Crystal & Symmetry & System & Theory & Remark & Highest zone-center phonon [cm-1] \\
\hline
GaAg$_2$BSSe$_3$ & P1 & +2% biaxial strain in (001), no Poisson relaxation & PBEsol & without LO-TO splitting & 578 \\
Sn$_2$Pb$_3$MgSe$_6$ & P3m1 & +1.8% [11$\bar{2}$0]/[1$\bar{1}$00] shear strain & PBEsol & without LO-TO splitting & 231 \\
In$_3$Ir$_2$ & P$\bar{3}$m1 & - & BEEF-vdW & without LO-TO splitting & 181 \\
Zn$_3$CdBe$_3$S$_7$ & R3m & - & PET-OMAD-S (machine-learned potential) & without LO-TO splitting & 625 \\